monolayer CaFI stacked on monolayer MoS₂ was studied in HSE06 with r2SCAN's spin-orbit shift, where its calculated lower sheet's gap equals 2.07 eV and its calculated upper sheet's gap equals 5.25 eV.
Within r2SCAN+rVV10, cubic PbS(100) on orthorhombic SiS₂(010) is found to have a work of separation of 0.235 J/m², a shortest distance across of 3.41 Å and an interface dipole of 0.0512 eV.
a hexagonal Ti(10-10) contact to tetragonal Ca₃BN₃(110) was studied in r2SCAN+rVV10 with HSE06 band edges (remark: this method failed a lab check: a barrier's change between two metals on one substrate), where its electron barrier equals 0.0531 eV and its hole barrier equals 1.24 eV.
Within r2SCAN+rVV10, ordered CdSe₀.₂₅S₀.₇₅ (Pmn2₁, no. 31) is found to have a work of adhesion to Ag(001) by r2SCAN+rVV10 of 0.88 J/m².
hexagonal TiB₂(0001) on antifluorite Ir₂P(111), fit 2 was studied in r2SCAN+rVV10, where its work of separation equals 5.15 J/m², its shortest distance across equals 2.30 Å and its contact potential equals -0.148 eV.
Within r2SCAN+rVV10, a (011) slab of Ni₄GaGe (Pmc2₁, no. 26) (no spin) is found to have a surface energy of 2.16 J/m2.
Within r2SCAN+rVV10, fcc Au(111) on cubic YPd₃(111) is found to have a work of separation of 3.08 J/m², a shortest distance across of 2.84 Å and a contact potential of 1.04 eV.
Within r2SCAN, a (110) slab of TcFeAl (I4mm, no. 107) is found to have a surface energy of 2.43 J/m2.
cubic Ge(110) on rhombohedral SrZrN₂(10-14) was studied in r2SCAN+rVV10, where its work of separation equals 1.18 J/m², its shortest distance across equals 1.95 Å and its interface dipole equals 2.40 eV.
the rhombohedral MoS₂(0001)/rhombohedral ScCl₃(0001) interface was studied in r2SCAN+rVV10 with HSE06 band edges, where its valence offset (film less substrate) equals 3.20 eV and its conduction offset (film less substrate) equals -0.540 eV.
Within r2SCAN+rVV10, Fm-3m ZrO2(111) on I41/amd GdVO4(100) is found to have a work of separation of 1.33 J/m², a shortest distance across of 2.13 Å and an interface dipole of -0.470 eV.
I-42m Ag2ZnSnS4(001) on Amm2 BaTiO3(100) was studied in r2SCAN+rVV10, where its work of separation equals 0.822 J/m², its shortest distance across equals 2.52 Å and its interface dipole equals -0.0801 eV.
Fm-3m Ca(111) on Cmcm InVO4(112), fit 3 was studied in r2SCAN+rVV10 with HSE06 band edges (remark: this method failed a lab check: a barrier's change between two metals on one substrate), where its electron barrier equals 0.426 eV and its hole barrier equals 4.22 eV.
Within r2SCAN+rVV10 with HSE06 band edges, the orthorhombic SrCO₃(100)/trigonal HfSe₂(0001) interface is found to have a valence offset (film less substrate) of -1.23 eV and a conduction offset (film less substrate) of 4.17 eV.
Within r2SCAN+rVV10, cubic MgAg(110) on cubic SiGe(110) is found to have a shortest distance across of 2.57 Å and an interface dipole of -0.736 eV.
P63/mmc Ta2GaC(0001) on P21/c La2SiO5(010) was studied in r2SCAN+rVV10, where its shortest distance across equals 2.04 Å and its interface dipole equals 2.43 eV.